Calculated properties

F-terminated Si0.5Ge0.5(100)-(2×1) surface with one F per dimer atom, etch step (*Ge)2SiF2 + H(g) → (*Ge)SiHF2 + *Ge• (H• breaking the Si-Ge back bond, from the Si side; once the site has reacted with 1 F2), 1.22 nm² cell, Si site starting with 1.58 and 1.59 Å bonds to F and 2.37 and 2.37 Å bonds to Ge
functional: r2SCAN+rVV10
remark: its electronic state is in doubt; one random arrangement of the alloy
length of the new Si-H bond in the product: 1.47 Å

4H-SiC [P63mc], Ir on C's site, 4H polytype, quasi-cubic (k) C site, charge +1
functional: HSE06 (partly with r2SCAN force constants) + T-matrix
remark: not checked against measurements; the defect's scattering is probably a little low; a weak resonance can come from the cell's size; from a small supercell, whose images affect the defect strongly
resonant phonon-scattering frequency: 1.9 THz

amorphous HfO2, reaction Hf-O + CH3OH → Hf-OCH3 + H-O of one molecule with one Hf-O bond, at one 2.2 Å bond picked as typical, with the attacked Hf bonded to 8 O, and the leaving O to 3 Hf at angles of 103° and 144° to the bond
functional: PBE0-D3(BJ) on r2SCAN+rVV10 geometries
remark: a learned potential made the glass; the attacked bond doesn't fully break
computed gap of the cell at Γ (at the transition state): 6.15 eV
computed gap of the cell at Γ (in the product): 6.02 eV

bare Si(100), with buckled dimers (p(2×2)), surface Si atom (bonded to 3 Si, and to Cl of the adsorbate; 0.4 Å below the adsorbate-free surface's top heavy atom; one of 2 alike) beside intact adsorbed AlCl3, coverage 0.85 per nm²
functional: HSE06 ΔSCF on r2SCAN+rVV10 geometries
remark: its lab check passed, but had no case like this
core-level Si 2p3/2 binding energy (from the vacuum level of the adsorbate-free surface, calibrated to one measured line): 105.24 eV
core-level Si 2p3/2 binding-energy shift (relative to the substrate's own line): 0.94 eV

reactant complex for MoOF4(g) + SiF(OH)(OSiH3)2(g) → MoO(OSiF(OSiH3)2)F3(g) + HF(g), singlet; second reactant: a molecular model of a silanol beside a fluoride; surface modeled: silica
functional: ωB97X-D3(BJ)
Mo-F distance (bond that the reaction breaks): 1.85 Å
Mo-F Mayer bond order (bond that the reaction breaks): 0.90
H-O distance (bond that the reaction breaks): 0.96 Å
H-O Mayer bond order (bond that the reaction breaks): 0.91
Mo-O distance (bond that the reaction forms): 2.37 Å
Mo-O Mayer bond order (bond that the reaction forms): 0.23

amorphous In-Ga mixed oxide with a molar In-to-Ga ratio of 1:1, O atom (neighbours Ga at 2.11 Å (which has 5 O), In at 2.11 Å (6 O), In at 2.22 Å (5 O), In at 2.28 Å (7 O)), pristine structure from quench run 4, 1 eV line broadening, absolute energy scale set by the measured peak of ZnO
functional: LAK with a full core hole on r2SCAN geometries
remark: not checked against measurements; a learned potential made the glass
peak cross-section of the O K-edge absorption (1st of 2 peaks): 1.17 Mb
peak cross-section of the O K-edge absorption (2nd of 2 peaks): 0.97 Mb

amorphous In-Ga-Zn-O (In:Ga:Zn = 1:1:4), O atom (bonded to 1 In, 1 Ga and 2 Zn at 1.87 to 2.19 Å), pristine structure from quench run 4
functional: r2SCAN with semicore states
remark: such values missed their lab check; a learned potential made the glass
quadrupole coupling C_Q of ¹⁷O: -1.82 MHz

Rh [Fm-3m], randomly placed Al atoms on Rh sites, 5.8 per 100 lattice sites
functional: LDA on PBEsol geometries
density of states at the Fermi level: 1.2 states/(eV atom)

corundum (Al2O3), P_O, most stable geometry for each charge state
functional: DD-r2SCAN
remark: not checked against measurements
lowest principal value of the elastic dipole (positive if it expands the crystal) (charge +1, Fermi level at the valence band top): 13.8 eV
middle principal value of the elastic dipole (positive if it expands the crystal) (charge +1, Fermi level at the valence band top): 26.7 eV
highest principal value of the elastic dipole (positive if it expands the crystal) (charge +1, Fermi level at the valence band top): 41.9 eV

zinc oxide (ZnO), V_Zn-Mg_Zn associate, charge -2, atom: Mg with 4 O at 1.88 to 2.00 Å, part of the defect
functional: PBEsol ΔSCF on r2SCAN geometries
remark: such values missed their lab check, which had only other elements; the frozen core may make Mg's shifts 10 to 20% too large
core-level Mg 2p binding-energy shift (relative to Mg on Zn's site at charge 0): -0.96 eV

ferroelectric LiTaO3 [R3c], Al on Li's site, with the pure elements as reservoirs
functional: hybrid DFT (HSE06)
remark: not checked against measurements
formation energy with Fermi level in mid gap: -2.84 eV
most stable charge with Fermi level in mid gap: 2 e
formation energy with Fermi level at valence band top (charge +2): -8.32 eV

aqueous cleavage of the Ge-Si bond of GeH2-Si on an edge of a ten-atom cage cut from silicon and capped with H, as on a (100) face, with Si elsewhere (a cluster model of SiGe) by HF, 1 M etchant, +3 explicit H2O, direct reaction, no adduct formed
functional: ωB97M-V/SMD//B3LYP-D4
remark: this method missed its lab check; ωB97M-V's barriers for Ge and SiGe are far above those from measured etch rates
gas-phase electronic part of the Gibbs energy barrier at 25 °C: 141.5 kJ/mol
continuum solvation part of the Gibbs energy barrier at 25 °C: -14.0 kJ/mol
zero-point part of the Gibbs energy barrier at 25 °C: -4.0 kJ/mol
thermal enthalpy part of the Gibbs energy barrier at 25 °C: 1.2 kJ/mol
entropic (-TΔS) part of the Gibbs energy barrier at 25 °C: 51.2 kJ/mol